Computed values

- rhombohedral Co<sub>2</sub>ZnC (cobalt zinc carbide) (R-3m): r2SCAN interband contribution to ε<sub>2</sub> at 3 eV 14, interband contribution to ε<sub>2</sub> at 5 eV 15
- orthorhombic BaLa<sub>2</sub>Te<sub>4</sub> (barium lanthanum telluride) (Cmcm): r2SCAN+rVV10 La–Te nearest-neighbor distance 3.12 Å, Ba–Te nearest-neighbor distance 3.41 Å
- monoclinic NH<sub>4</sub>VO<sub>2</sub>(SO<sub>4</sub>)·3H<sub>2</sub>O (P2<sub>1</sub>): r2SCAN+rVV10 elastic constant C<sub>11</sub> 149 GPa, elastic constant C<sub>12</sub> 16.0 GPa, elastic constant C<sub>13</sub> 27.1 GPa, elastic constant C<sub>22</sub> 51.7 GPa, elastic constant C<sub>23</sub> 16.5 GPa, elastic constant C<sub>33</sub> 55.9 GPa
- hexagonal LaNiCu<sub>4</sub> intermetallic (P-6m2): r2SCAN average Bader volume per La atom 20.5 Å³, average Bader volume per Ni atom 13.8 Å³, average Bader volume per Cu atom 14.1 Å³
- monoclinic Sn<sub>6</sub>TeSe<sub>2</sub>S<sub>3</sub> (C2/m): r2SCAN+rVV10 plasma frequency 0.84 eV, r.m.s. Fermi speed 4.64 ×10⁵ m/s, ρ·λ 342 ×10⁻¹⁶ Ω m², min. plasma freq. 0.69 eV, Drude plasma energy (maximum over directions) 0.95 eV, resistivity–mean free path product along the best axis 262 ×10⁻¹⁶ Ω m²
- rhombohedral Li<sub>4</sub>DyEr<sub>3</sub>S<sub>8</sub> (lithium dysprosium erbium sulfide) (R-3m): r2SCAN average Bader charge of Li 0.91 e, average Bader charge of Dy 1.95 e, average Bader charge of Er 1.96 e, average Bader charge of S -1.43 e
- rhombohedral La<sub>9</sub>In<sub>5</sub>S<sub>21</sub> (lanthanum indium sulfide) (R3): r2SCAN average Bader charge of La 1.97 e, average Bader charge of In 1.34 e, average Bader charge of S -1.16 e
- orthorhombic ordered Mg<sub>2.5</sub>Zn<sub>2.5</sub>Pd (Immm): r2SCAN occupation n_4d per Pd atom 9.6, occupied Pd 4d band centre relative to E<sub>F</sub> -3.42 eV, occupation n_3d per Zn atom 10, occupied Zn 3d band centre relative to E<sub>F</sub> -7.52 eV